DFT results

At the PBEsol level, the Ir5Co (10-10) surface (P-62m) (slab thickness = 8.1 Å) (remark: not the ground state) shows a density of states within about 0.2 eV of the Fermi level of 1.399 states/eV per atom, a spin polarisation near the Fermi level of -10.54 % and a largest spin moment on one atom of 1.350 μB.

At the r2SCAN level, the LaGa4Al (110) surface (Cmcm) (slab thickness = 12.9 Å) (remark: doubtful) shows a density of states within about 0.2 eV of the Fermi level of 0.338 states/eV per atom.

According to HISS, a thin (100)-oriented layer of Ca2Cu2Ga (thickness ~8 Å, Cd replacing the outermost Ca atoms) has a density of states within about 0.2 eV of the Fermi level of 0.442 states/eV per atom.

According to r2SCAN+rVV10, the Sc5Pd4Zn (101) surface (P4/mmm) (slab thickness = 9.6 Å) has a density of states within about 0.2 eV of the Fermi level of 0.705 states/eV per atom.

At the optB88-vdW level, the SrMg2AuGa (100) surface (I4mm) (slab thickness = 8.9 Å) shows a density of states within about 0.2 eV of the Fermi level of 0.676 states/eV per atom.

According to r2SCAN, LaSc2NO2 (P-3m1) has a density of states within about 0.2 eV of the Fermi level of 0.184 states/eV per atom.

According to r2SCAN, the Au3Sb2 (11-20) surface (P-3m1) (slab thickness = 9.9 Å) (remark: doubtful) has a density of states within about 0.2 eV of the Fermi level of 0.421 states/eV per atom.

At the WC level, the BaAu2InSn (110) surface (P4/nmm) (slab thickness = 9.8 Å) shows a density of states within about 0.2 eV of the Fermi level of 0.456 states/eV per atom.

According to vdW-DF3-opt1, the LaNiCu2 (11-20) surface (R3m) (slab thickness = 8.2 Å) has a density of states within about 0.2 eV of the Fermi level of 0.649 states/eV per atom.

According to r2SCAN, a thin (100)-oriented layer of Y2RhNiAl (thickness: approx. 8 Å, indexing: ordered cell, substitution: Ga for outermost Al) has a density of states within about 0.2 eV of the Fermi level of 0.816 states/eV per atom.

At the HISS level, a thin (101)-oriented layer of Pd2AgCu3 (film thickness ~8 Å, {310}-oriented with respect to the parent cubic axes, Au in place of the outermost Cu) shows a density of states within about 0.2 eV of the Fermi level of 0.180 states/eV per atom.

At the r2SCAN+rVV10 level, the MoRhCo2 (11-20) surface (P3m1) (slab thickness = 8.0 Å) shows a density of states within about 0.2 eV of the Fermi level of 0.945 states/eV per atom, a spin polarisation near the Fermi level of -22.31 % and a largest spin moment on one atom of 2.168 μB.